compound	symmetry	method	spin splitting ΔEVB [meV]	spin splitting ΔCB [meV]
monoclinic PdP2S6	#5	r2SCAN with spin–orbit coupling	10	18